Computed values

formula & space group & system & method & formation energy [eV] \\
\hline
Ga$_4$Al$_4$N$_7$As & Cm, no. 8 & neutral O interstitial ($\mathrm{O_{i}}$), pure-element reservoirs, 32-atom supercell & DFT-r2SCAN & -0.84 \\